Simulation summary

InGaZnO<sub>4</sub> (amorphous, low density, 4.75 g/cm³), Ga atom (neighbours O at 1.78, 1.88, 1.89 and 1.92 Å; nearest metal Ga at 2.97 Å; 2.87 Å from the defect) at interstitial H (charge +1; as a hydroxyl; nearest metals Ga at 2.3 Å, Ga at 2.6 Å, In at 2.7 Å, Ga at 2.9 Å and Ga at 3.1 Å) by r²SCAN (remark: not checked against measurements; a learned potential made the glass; includes a lasting rearrangement of the glass; without the cell's charged background, about 0.2 eV higher per unit of positive charge; with the core hole its sign may differ) -> Ga 1s binding energy shift in the initial-state approximation, relative to the Ga mean in the pristine film 0.20 eV, Ga 1s binding energy shift in the initial-state approximation, relative to the same atom without the defect 0.52 eV